Calculated properties

- LaYCrN4 [P21/m]: r²SCAN + SOC spin splitting of the valence band 0.00 meV, valence-band spin-splitting strength α_v 0.00 eV Å, spin-orbit-induced spin splitting in the conduction band 0.00 meV, conduction band spin splitting parameter α_c 0.00 eV Å